{"formula": "CaGeBr6", "sg": "No. 225", "case": "on the lattice of SrGeBr6", "xc": "HSE12", "calculated band gap [eV]": 1.24}
{"formula": "C2H2N6O4", "sg": "No. 14", "case": "at 4.5 GPa", "xc": "BEEF-vdW", "calculated band gap [eV]": 2.91}
{"formula": "Pb2Sn2MgCdSe6", "sg": "C2", "xc": "optB88-vdW", "calculated band gap [eV]": 0.34}
{"formula": "RbSbTe2", "sg": "No. 160", "xc": "r²SCAN", "calculated band gap [eV]": 0.85}